Computed values

ωB97X-D3(BJ) run on gaseous PtCl3, name: platinum trichloride finished: ZPE correction = 0.097 eV
DFT (PBEsol) run on Cu (Fm-3m), kink in the B step (close-packed, with a triangular microfacet) on the (111) surface, unreconstructed, from the vicinal (13 15 7) surface with kinks 8.8 Å apart and terraces 7.3 Å wide finished: E_kink(unrelaxed) − E_kink(relaxed) = 30 meV, additional missing neighbours per kink compared with the unkinked step (within 3.03 Å) = 1
rev-vdW-DF2//r2SCAN+rVV10 run on tricarbonyl(1,3-cyclohexadiene)ruthenium adsorbed on amorphous Si3N4 with 4.3 NH2 and 4.3 NH per nm², molecular adsorption, coverage 0.86 nm⁻² (remark: not checked against measurements; one small patch, and a learned potential made the glass; the surface is metastable, as it has a lower form) finished: adsorption energy E_ads (negative = exothermic) = -0.69 eV
rev-vdW-DF2//r2SCAN+rVV10 run on amorphous SiO2 with 4.1×10¹⁴ OH/cm², reaction O-[C3H9Si]* + Ru(acac)3 → O-Ru(acac)2* + [C3H9Si]acac (Ru(acac)3 = tris(acetylacetonato)ruthenium) at a full inhibitor layer of (dimethylamino)trimethylsilane (bound by SiMe3(NMe2) + H* → SiC3H9* + C2H7N; 2.8 per nm²), less one molecule per cell,, 1.45 nm² supercell (remark: not checked against measurements; a higher saddle may lie on the way; one patch of a glass that a learned potential made; the slab has a lower form) finished: saddle-point energy relative to the isolated reactants = 2.84 eV
r2SCAN meta-GGA run on a-InGaZnO4, O atom (bonded to 2 In and 1 Zn; 3.30 Å from the defect) at an O vacancy (charge +2; the missing O was bonded to 2 In and 1 Zn; nearest metals In at 2.2 Å, Ga at 2.4 Å, Zn at 2.7 Å, Ga at 3.0 Å and In at 3.0 Å) (remark: not checked against measurements; a learned potential made the glass; without the cell's charged background, about 0.2 eV higher per unit of positive charge; with the core hole its sign may differ) finished: initial-state oxygen 1s core-electron binding energy minus its mean value in the film without defects = -0.53 eV, initial-state contribution to the O 1s binding energy shift, referenced to the same atom with no defect present = 0.11 eV
binary-encounter-Bethe (BEB) theory on Hartree-Fock orbitals with an ωB97M-V threshold run on gaseous ReO, name: rhenium monoxide (remark: not checked against measurements; Hartree-Fock's electronic state may differ from DFT's; a ground state's spin is unsure; lacks the spin-orbit correction) finished: total electron-impact ionization cross section Q_ion(70 eV) = 6.34 Å², total electron-impact ionization cross section Q_ion(100 eV) = 6.18 Å², total electron-impact ionization cross section Q_ion(200 eV) = 5.01 Å², total electron-impact ionization cross section Q_ion(500 eV) = 3.03 Å², total electron-impact ionization cross section Q_ion(1000 eV) = 1.86 Å²
rev-vdW-DF2 run on surface-bound CH2NH on aluminum-terminated Al3Ta(110) finished: ΔZPE of adsorption = 0.07 eV, net QTAIM charge on the adsorbate = -1.43 e, work-function difference between the surface with and without the adsorbate, one adsorbate per 1.4 nm² = -0.23 eV, highest harmonic vibrational frequency of the adsorbate = 3279 cm⁻¹
r2SCAN meta-GGA run on ScSi (Cmcm, #63), substitutional C on the Si site (C_Si) (remark: not checked against measurements) finished: formation energy relative to the most stable C site in the extreme Sc-rich limit, where a native defect has zero formation energy = 0.00 eV, formation energy relative to the most stable C site in the extreme Si-rich limit, where a native defect has zero formation energy = 2.19 eV, relative formation energy of C (most stable site = 0) at chemical potentials midway between the two limits = 0.39 eV